Ca3Mn2Si3O12(001) surface [I41/a, no. 88], top layer half a layer of CaSi, then O, from the bulk band edges / r2SCAN+U / E_vac − E_VBM 6.01 eV
Mg2ZnSeS2 [Cmc21] / r²SCAN / heat of formation -1.37 eV/atom
monoclinic HfO2 [P21/c, no. 14], In–S defect pair (In_Hf–S_O) / HSE (remark: In_Hf–S_O(+5) can rearrange into a lower defect; In_Hf–S_O(+5) may not be converged; a level of In_Hf–S_O may be missing) / metastable (+5/+4) transition level above the valence band 1.75 eV / metastable (+5/+4) transition level below the conduction band 3.94 eV
ilmenite-type LiNbO3 [R-3, no. 148], vacant Li site, defect formation energy minimized over growth conditions / r2SCAN with HSE06 band edges / formation energy at the VBM for charge state +2 0.61 eV / formation energy at the VBM for charge state -1 3.93 eV
ThAu2In [Fm-3m], (111) surface, ending in In over Au / r²SCAN / workfunction 4.41 eV
Ag2MgSiS4 [I-4, no. 82], electron trapped by its own lattice distortion / r²SCAN (remark: no self-trapped carrier was found) / polaron self-trapping energy 0.00 eV
Ba3Al2Se6(010) surface [C2/c, no. 15], top layer Ba, then 2 Se / r2SCAN+rVV10 / specific surface energy 0.54 J m⁻²
BaGa4(112) surface [I4/mmm, no. 139], top layer Ga, then BaGa2 / r²SCAN / specific surface energy 0.71 J m⁻²
CH3NH3AsO2·H2O(100) surface [P21, no. 4], top layer half a layer of H, then half a layer of H, C (out of CN), N (out of CN), half a layer of H, half a layer of H and O, from the bulk band edges / r2SCAN+rVV10 / E_vac − E_VBM 4.13 eV
Ba3Sr3As2P4(11-20) surface [P-62m, no. 189], top layer half a layer of Sr, then 2 Ba, from the bulk band edges / HSE / E_vac − E_VBM 2.84 eV
MoO2(NO3)2 [P21/c], (10-1) surface, ending in half a plane of O over N, 2 O, O, Mo, O, half a plane of O and 2 O, from the bulk band edges / r2SCAN+rVV10 / EA 5.38 eV
PbSe2 [Pa-3], (110) surface, ending in Se over Pb (out of Pb2Se2) and Se, from the bulk band edges / HSE / E_vac − E_VBM 4.54 eV